Simulation summary

orthorhombic PtZnGe [Pnma] was studied in r²SCAN, with independent particles, where its film's extinction coefficient k at 365 nm equals 2.65 and its film's refractive index n at 365 nm equals 2.81.

M-holmium tantalate was studied in r²SCAN with the gap of HSE06, with independent particles, where its film's extinction coefficient k at 365 nm equals 0.00 and its film's refractive index n at 365 nm equals 2.14.

Within r²SCAN, with independent particles, YCu4Si2 [P42/mnm] is found to have a film's extinction coefficient k at 365 nm of 2.29 and a film's refractive index n at 365 nm of 2.30.

rhombohedral Ti4CN3 [R-3m] was studied in r²SCAN, with independent particles, where its film's extinction coefficient k at 365 nm equals 1.41 and its film's refractive index n at 365 nm equals 2.75.

Within r²SCAN, with independent particles, tetragonal Ta4Nb4W [I4/mmm] is found to have a film's extinction coefficient k at 365 nm of 2.96 and a film's refractive index n at 365 nm of 2.84.

Within r²SCAN, with independent particles, La2Cu2Sn [Cmmm] is found to have a film's extinction coefficient k at 365 nm of 2.43 and a film's refractive index n at 365 nm of 2.05.

Fe2P-type palladium silicide was studied in r²SCAN, with independent particles, where its film's extinction coefficient k at 365 nm equals 2.55 and its film's refractive index n at 365 nm equals 2.15.

tetragonal Ca2CoRu3Si4 [P-4m2] was studied in r²SCAN, with independent particles, where its film's extinction coefficient k at 365 nm equals 2.08 and its film's refractive index n at 365 nm equals 2.34.

monoclinic InAs2Se6 [C2/c] was studied in r²SCAN+rVV10, with independent particles, where its film's extinction coefficient k at 365 nm equals 1.62 and its film's refractive index n at 365 nm equals 2.67.

Ho2CdH2 [I4/mmm] was studied in r²SCAN, with independent particles, where its film's extinction coefficient k at 365 nm equals 2.22 and its film's refractive index n at 365 nm equals 1.83.

zinc-blende indium bismuthide was studied in r²SCAN+rVV10, with independent particles, where its film's extinction coefficient k at 365 nm equals 3.07 and its film's refractive index n at 365 nm equals 3.61.

Within r²SCAN, with independent particles, orthorhombic Y4GeS3 [Cmmm] is found to have a film's extinction coefficient k at 365 nm of 1.38 and a film's refractive index n at 365 nm of 2.14.